{"compound": "Ba2O5Se", "space_group": "C2/m", "system": "gap: HSE06, wavelength: 589, thickness: 500", "method": "r²SCAN with independent particles and HSE06's gap", "absorption coefficient at 589 nm [per μm]": 0.00, "maximum theoretical power conversion efficiency (PCE) of a solar absorber layer 500 nm thick [%]": 0.0, "high-frequency dielectric constant ε∞ in the independent-particle approximation": 3.05, "Abbe number Vd": 44.1}